Simulation summary

According to DFT (PBEsol), ordered HfW0.5Mo0.5Si2 [Pmm2] has a density ρ of 9.853 g/cm^3, a mean nearest-neighbour distance of 2.631 Å, a cell length a of 3.151 Å, a b-axis lattice constant of 8.159 Å, a lattice constant c of 4.910 Å and a mean bond length at the Hf site for 12-fold coordination of 2.867 Å.

At the DFT-LDA level, a 2D slab of HfSTe shows a work function of 5.08 eV.

According to revPBE, ordered PtGe0.5Si0.5 [Pmn21] (remark: doubtful: it includes the strain energy of another functional's geometry) has an E_f of -0.54 eV/atom.

According to optB86b-vdW, LiAg3 [I4/mmm] has an electronic DOS in a window of about ±0.4 eV centered on the Fermi energy of 0.284 states/eV per atom.